Calculated properties

- Ti5CuSb2 (space group I4/mcm), (001) surface: DFT (r2SCAN) workfunction 3.53 eV
- FeSiB (space group Cmcm), (151) surface: DFT (r2SCAN) workfunction 4.73 eV
- Fe2Ir (space group I4/mmm), (110) surface: DFT (r2SCAN) workfunction 4.91 eV
- Mn5Fe3 (space group Cmmm), (221) surface: DFT (r2SCAN) workfunction 4.65 eV
- B19 Mg0.5Cd0.5 (011): DFT (r2SCAN) workfunction 3.87 eV
- GaFe6 (11-2) (space group #12): DFT (r2SCAN) workfunction 4.74 eV
- CoBe (space group Pm-3m), (210) surface: DFT (r2SCAN) workfunction 4.45 eV
- CaBe2Ge2-type Pd2SrSb2 (100): DFT (r2SCAN) workfunction 4.06 eV
- Ta2Si (001) (space group #140): DFT (r2SCAN) workfunction 4.56 eV
- CuTi2Si4 (010) (space group #63): DFT (r2SCAN) workfunction 4.16 eV
- Pt3Sm2Ge5 (101) (space group #72): DFT (r2SCAN) workfunction 4.20 eV
- HfVTc (space group Imma), (211) surface: DFT (r2SCAN) workfunction 3.93 eV